First-principles data

Calculations on a C atom (bonded to 3 H and Al; C-Al 1.95 Å) of intact adsorbed AlMe3 on bare a-InGaZnO4 (coverage 0.86 per nm²) with r2SCAN ΔSCF on r2SCAN+rVV10 geometries (remark: its lab check passed, but had no case like this; one small patch, and a learned potential made the glass; at best metastable, as a reacted form is lower) yield a core-level C 1s binding energy (from the vacuum level of the adsorbate-free surface, calibrated to one measured line) of 288.94 eV. Calculations on a C atom (in C3H9Si; bonded to 3 H and Si; one of 3 alike) of the adsorbed product of the step O-H* + SiMe3(NMe2) → O-SiMe3* + HNMe2 on fully OH-functionalized Si(111), one OH per top-layer atom (coverage 0.87 per nm²) with HSE06 ΔSCF on r2SCAN+rVV10 geometries (remark: its lab check passed, but had no case like this; an idealized termination; the product may have lower forms) yield a core-level C 1s binding energy (from the vacuum level of the adsorbate-free surface, calibrated to one measured line) of 288.57 eV. Calculations on a C atom (in a molecule with no bond to the surface; bonded to 3 H and N; one of 4 alike) of intact adsorbed Zr(NEtMe)4 on a-SiO2 functionalized with OH at 4.1 groups/nm² (coverage 0.69 per nm²) with r2SCAN ΔSCF on r2SCAN+rVV10 geometries (remark: its lab check passed, but had no case like this; one small patch, and a learned potential made the glass; the surface is metastable, as it has a lower form; at best metastable, as a reacted form is lower) yield a core-level C 1s binding energy (from the vacuum level of the adsorbate-free surface, calibrated to one measured line) of 291.03 eV. Calculations on a C atom (bonded to 3 H and O) of intact adsorbed MeOH on fluorinated monoclinic HfO2(001), with 7.6 bridging F per nm² (coverage 0.95 per nm²) with PBEsol ΔSCF on r2SCAN+rVV10 geometries (remark: its lab check passed, but had no case like this; one of several forms of this termination; the surface is metastable, as it has a lower form) yield a core-level C 1s binding energy (from the vacuum level of the adsorbate-free surface, calibrated to one measured line) of 292.35 eV. With PBEsol ΔSCF on r2SCAN+rVV10 geometries, we obtain for a C atom (in C4HF6; bonded to 2 F and C) of reacted hexafluorobutadiene (turned into C4HF6 (with H from the slab, on Ru)) on H/Ru(0001) (1 ML, fcc hollow) (coverage 0.99 per nm²) (remark: its lab check passed, but had no case like this; other products may be lower) a core-level C 1s binding energy (from the Fermi level, calibrated to one measured line) of 288.19 eV. Calculations on a C atom (bonded to 2 H, N and C; one of 3 alike) of intact adsorbed NEt3 on clean (110) surface of molybdenum (coverage 0.89 per nm²) with PBEsol ΔSCF on r2SCAN+rVV10 geometries (remark: its lab check passed, but had no case like this) yield a core-level C 1s binding energy (from the Fermi level, calibrated to one measured line) of 285.74 eV. Calculations on a C atom (bonded to 2 H, C and S) of intact adsorbed EtSH on clean α-Al2O3(0001) (coverage 0.73 per nm²) with PBEsol ΔSCF on r2SCAN+rVV10 geometries (remark: its lab check passed, but had no case like this) yield a core-level C 1s binding energy (from the vacuum level of the adsorbate-free surface, calibrated to one measured line) of 291.29 eV. With HSE06 ΔSCF on r2SCAN+rVV10 geometries, we obtain for a C atom (bonded to 3 H and Si; one of 12 alike) of gaseous bis(bis(trimethylsilyl)amido)germanium (Ge(hmds)2) (isolated molecule) a core-level C 1s binding energy (from the vacuum level, calibrated to one measured line) of 289.37 eV and a core-level C 1s binding-energy shift (relative to C bonded to 4 H in gaseous CH4) of -1.47 eV.